According to GGA-PBE, Mo2Co (Fm-3m, no. 225) (P = 3 GPa) has a density of states within about 0.2 eV of the Fermi level of 1.227 states/eV per atom and a mean Fermi velocity of 3.458 10⁵ m/s. At the rVV10 level, ZnSiN2 (P-6m2) (on the lattice of ZnGeN2) shows a density of states within about 0.2 eV of the Fermi level of 0.410 states/eV per atom and a mean Fermi velocity of 3.119 10⁵ m/s. According to rev-vdW-DF2, Au3Zn3Ga2 (Amm2) (remark: doubtful) has a density of states within about 0.2 eV of the Fermi level of 0.211 states/eV per atom. At the GGA-PBE level, BiAlN2 (P4/mmm, no. 123) shows a density of states within about 0.2 eV of the Fermi level of 0.198 states/eV per atom. At the r²SCAN+rVV10 level, NaTi3Se6 (P-3m1, no. 164) shows a density of states within about 0.2 eV of the Fermi level of 0.417 states/eV per atom. According to GGA-PBEsol, Mn3Co3In2 (P-4m2, no. 115) has a density of states within about 0.2 eV of the Fermi level of 0.732 states/eV per atom and a largest spin moment on one atom of 3.192 μB. According to LDA, Ni3Cu4 (I4/mmm, no. 139) has a density of states within about 0.2 eV of the Fermi level of 0.897 states/eV per atom, a spin polarisation near the Fermi level of -40.16 % and a largest spin moment on one atom of 0.408 μB. According to LDA, TiNbRu4Al2 (R-3m) (+1% biaxial strain in the (0001) plane) has a density of states within about 0.2 eV of the Fermi level of 0.556 states/eV per atom. At the GGA-PBEsol level, Ta3Mo3N4 (P4mm, no. 99) (shear strain of +2.25% between the [001] and [110] directions) shows a density of states within about 0.2 eV of the Fermi level of 0.314 states/eV per atom, an energy relative to the unstrained cell of 2.569 meV/atom and a shear stress of 3.204 GPa. At the AM05 level, Co5Cu3 (P-6m2, no. 187) (+1.2% equibiaxial strain in (0001)) shows a density of states within about 0.2 eV of the Fermi level of 0.856 states/eV per atom, a spin polarisation near the Fermi level of -61.11 % and a largest spin moment on one atom of 1.674 μB. According to PW91, Zr3CN (R-3, no. 148) has a density of states within about 0.2 eV of the Fermi level of 0.733 states/eV per atom. At the LDA level, antimony (Pm-3m, no. 221) (remark: doubtful) shows a density of states within about 0.2 eV of the Fermi level of 0.504 states/eV per atom. According to LDA, SrHfP2 (R-3m, no. 166) (P = 1.5 GPa) has a density of states within about 0.2 eV of the Fermi level of 0.160 states/eV per atom and a mean Fermi velocity of 6.285 10⁵ m/s. At the GGA-PBEsol level, PdNi (C2/m) shows a density of states within about 0.2 eV of the Fermi level of 1.593 states/eV per atom, a mean Fermi velocity of 2.284 10⁵ m/s, a spin polarisation near the Fermi level of -77.99 % and a largest spin moment on one atom of 0.846 μB. At the PBE+rVV10L level, W3Pt (Cmmm, no. 65) (P = 4.5 GPa) shows a density of states within about 0.2 eV of the Fermi level of 0.538 states/eV per atom and a mean Fermi velocity of 5.637 10⁵ m/s. According to GGA-PBEsol, YP2 (P6/mmm, no. 191) has a density of states within about 0.2 eV of the Fermi level of 0.395 states/eV per atom and a mean Fermi velocity of 9.484 10⁵ m/s. According to PW91, HgAl2CSi (P3m1, no. 156) (P = 3 GPa) (remark: doubtful) has a density of states within about 0.2 eV of the Fermi level of 0.363 states/eV per atom. At the GGA-PBEsol level, Pt3NiGeSi3 (Pm, no. 6) (under uniaxial strain of +2% in the [001] direction) shows a density of states within about 0.2 eV of the Fermi level of 0.299 states/eV per atom, an energy relative to the unstrained cell of 3.169 meV/atom and a uniaxial stress, positive in tension of 3.450 GPa. According to GGA-PBE, Al2Cu (P-3m1, no. 164) (under uniaxial strain of +0.5% in the [1-100] direction) has a density of states within about 0.2 eV of the Fermi level of 0.243 states/eV per atom and a mean Fermi velocity of 10.05 10⁵ m/s. According to r²SCAN, PbSi2C2Sn (Imm2, no. 44) has a density of states within about 0.2 eV of the Fermi level of 0.266 states/eV per atom. At the GGA-PBE level, ordered Ta0.5Nb0.5P (Cm, no. 8) shows a density of states within about 0.2 eV of the Fermi level of 0.180 states/eV per atom. At the BLYP level, Hf2MoRu3Si3 (Amm2, no. 38) shows a density of states within about 0.2 eV of the Fermi level of 0.630 states/eV per atom. At the GGA-PBE level, PtTl4 (Im-3m, no. 229) (P = 1 GPa) shows a density of states within about 0.2 eV of the Fermi level of 0.636 states/eV per atom. In the lab, Fe (Im-3m) shows a shear modulus of 81.4 GPa (293 K), a Young's modulus of 200 GPa (α) and a C11 of 242 GPa (α, single crystal, 293 K, ultrasonic). At the GGA-PBEsol level, alpha-iron shows a density of states within about 0.2 eV of the Fermi level of 0.946 states/eV per atom, a mean Fermi velocity of 4.142 10⁵ m/s, a spin polarisation near the Fermi level of 45.08 %, a shear modulus (Hill average) of 102.3 GPa, a Young's modulus (Hill average) of 266.1 GPa and an elastic constant C11 of 323.9 GPa.